| crystal | symmetry | case | method | remark | result |
|---|---|---|---|---|---|
| CuInF4 | C2/m, monoclinic | Sn_In center, sublattice concentration 1/5 | GGA-PBEsol | doubtful | net spin magnetisation per cell 1 Bohr magnetons; max. atomic spin moment ms 0.221 Bohr magnetons |
| Hg3Te2Br2 | I213 | Bi substituting for Te, 1 in 8 | GGA-PBEsol | doubtful | net spin magnetisation per cell 0.500 Bohr magnetons; max. atomic spin moment ms 0.087 Bohr magnetons |
| GaAlO3 | R-3 | Zn substituting for Al, 12.5% Zn | GGA-PBE | - | net spin magnetisation per cell 1 Bohr magnetons; max. atomic spin moment ms 0.114 Bohr magnetons |
| ordered Cd0.8Hg0.2S | Cm, monoclinic | Cl_S center (site 3 of 5), sublattice concentration 1/15 | LDA | doubtful | net spin magnetisation per cell 0.000 Bohr magnetons; max. atomic spin moment ms 0.000 Bohr magnetons |
| ordered WS0.5Se1.5 | P3m1, trigonal | Sb_Se center (site 2 of 3), sublattice concentration 1/12 | HSE | doubtful | net spin magnetisation per cell 0.500 Bohr magnetons; max. atomic spin moment ms 0.066 Bohr magnetons |
| Li2ReCl6 | - | neutral Re_Li center in a sheet, 36-atom host supercell | GGA-PBE | - | net spin magnetisation per cell 12 Bohr magnetons; max. atomic spin moment ms 2.203 Bohr magnetons |
| Mg3Al2N4 | C2/c, monoclinic | neutral V_Al center, 36-atom host supercell | r²SCAN | - | net spin magnetisation per cell 3 Bohr magnetons; max. atomic spin moment ms 0.335 Bohr magnetons |
| Al4Te2SeS | Pm | P substituting for S, 1 in 4 | GGA-PBE | doubtful: the moment doesn't fit the electron count, so bands are partly filled on this k-mesh | net spin magnetisation per cell 0.885 Bohr magnetons; max. atomic spin moment ms 0.159 Bohr magnetons |
| cesium aluminate | Fd-3m, cubic | Hg_Al center, sublattice concentration 1/8 | PBEsol+D3 | doubtful: a missing or small moment may come from starting with too little spin, or none | net spin magnetisation per cell 0.000 Bohr magnetons; max. atomic spin moment ms 0.000 Bohr magnetons |
| SnGe3Si2N8 | Pm | neutral N vacancy (site 4 of 8), 28-atom cell | r²SCAN | doubtful | net spin magnetisation per cell 0.500 Bohr magnetons; max. atomic spin moment ms 0.032 Bohr magnetons |
| Sc2InGaO6 | R3 | neutral Sc vacancy (site 2 of 2), 40-atom cell | GGA-PBEsol | - | net spin magnetisation per cell 3 Bohr magnetons; max. atomic spin moment ms 0.441 Bohr magnetons |
| ordered Hf0.25Zr0.75O2 | Pmm2, orthorhombic | Bi_Zr center (site 1 of 2), sublattice concentration 1/6 | RPBE | - | net spin magnetisation per cell 0.969 Bohr magnetons; max. atomic spin moment ms 0.142 Bohr magnetons |
| TiFeO3 | R3c, rhombohedral | Mg_Fe center, sublattice concentration 1/8 | GGA-PBE | - | net spin magnetisation per cell 4 Bohr magnetons; max. atomic spin moment ms 3.319 Bohr magnetons |
| WSSe | P3m1, trigonal | neutral W_Se center (site 2 of 4), 36-atom host supercell | rev-vdW-DF2 | doubtful: the moment doesn't fit the electron count, so bands are partly filled on this k-mesh | net spin magnetisation per cell 0.730 Bohr magnetons; max. atomic spin moment ms 0.282 Bohr magnetons |
| LiF | Fm-3m | neutral F vacancy, 54-atom cell | r²SCAN | - | net spin magnetisation per cell 1 Bohr magnetons; max. atomic spin moment ms 0.017 Bohr magnetons |
| rock-salt thallium iodide | - | Te_I center, sublattice concentration 1/16 | GGA-PBEsol | doubtful | net spin magnetisation per cell 0.200 Bohr magnetons; max. atomic spin moment ms 0.056 Bohr magnetons |
| Na3BiO4 | P2/c, monoclinic | neutral V_Bi center, 32-atom host supercell | r²SCAN | - | net spin magnetisation per cell 4.999 Bohr magnetons |
| Sc2AlN3 | P-3m1 | neutral Sc vacancy (site 3 of 3), 48-atom cell | r²SCAN | doubtful: the moment doesn't fit the electron count, so bands are partly filled on this k-mesh | net spin magnetisation per cell 2.05 Bohr magnetons; max. atomic spin moment ms 0.210 Bohr magnetons |
| GeSi2N4 | P2_1/m, monoclinic | neutral V_Si center (site 1 of 2), 28-atom host supercell | GGA-PBE | doubtful: the moment doesn't fit the electron count, so bands are partly filled on this k-mesh | net spin magnetisation per cell 2.916 Bohr magnetons; max. atomic spin moment ms 0.659 Bohr magnetons |
| antifluorite magnesium germanide | Fm-3m, cubic | neutral V_Mg center, 24-atom host supercell | GGA-PBEsol | doubtful | net spin magnetisation per cell 0.211 Bohr magnetons; max. atomic spin moment ms 0.016 Bohr magnetons |
| MgZnAl4O8 | F-43m, cubic | N_O center (next to 3 Al and 1 Mg), x_N = 12.5% | GGA-PBEsol | - | net spin magnetisation per cell 1 Bohr magnetons |
| rubidium hydride | I4/mmm, tetragonal | neutral Rb_i center, -2% biaxial strain in the (001) plane, 32-atom supercell | HSE | doubtful | net spin magnetisation per cell 1 Bohr magnetons |
| SnGeSSe3 | P3m1 | P substituting for Se (site 3 of 3), 1 in 12 | r2SCAN+D3(BJ) | - | net spin magnetisation per cell 1 Bohr magnetons; max. atomic spin moment ms 0.290 Bohr magnetons |
| NaLiGeTeO6 | R3, rhombohedral | In_Ge center, sublattice concentration 1/4 | r²SCAN | - | net spin magnetisation per cell 0.999 Bohr magnetons; max. atomic spin moment ms 0.117 Bohr magnetons |
| GaAl2N3 | R3, rhombohedral | Sn_Ga center (site 1 of 2), sublattice concentration 1/8 | r²SCAN | - | net spin magnetisation per cell 0.926 Bohr magnetons; max. atomic spin moment ms 0.146 Bohr magnetons |
| Mg3Zn2O5 | R-3m | neutral Zn vacancy, 40-atom cell | GGA-PBE | - | net spin magnetisation per cell 1.965 Bohr magnetons; max. atomic spin moment ms 0.192 Bohr magnetons |
| NbVO5 | Cm, monoclinic | Hf_Nb center, sublattice concentration 1/4 | LDA | - | net spin magnetisation per cell 1.002 Bohr magnetons; max. atomic spin moment ms 0.391 Bohr magnetons |
| carbon | Ia-3, cubic | Ga_C center, sublattice concentration 1/32 | r²SCAN | - | net spin magnetisation per cell 1 Bohr magnetons; max. atomic spin moment ms 0.340 Bohr magnetons |
| ordered Hf0.5Ti0.5O2 | Pmn2_1, orthorhombic | Sb_Ti center, sublattice concentration 1/4 | GGA-PBE | - | net spin magnetisation per cell 1 Bohr magnetons; max. atomic spin moment ms 0.229 Bohr magnetons |
| HgZn5SeTe5 | P3m1, trigonal | Cu_Zn center (site 2 of 5), sublattice concentration 1/15 | r²SCAN | doubtful: the moment doesn't fit the electron count, so bands are partly filled on this k-mesh | net spin magnetisation per cell 0.551 Bohr magnetons; max. atomic spin moment ms 0.070 Bohr magnetons |
| Li2SbNbO6 | R-3, rhombohedral | neutral V_Li center, 40-atom host supercell | r²SCAN | - | net spin magnetisation per cell 1 Bohr magnetons; max. atomic spin moment ms 0.113 Bohr magnetons |
| MoPO5 | P4/n, tetragonal | neutral P_Mo center, 28-atom host supercell | GGA-PBE | - | net spin magnetisation per cell 3 Bohr magnetons; max. atomic spin moment ms 0.381 Bohr magnetons |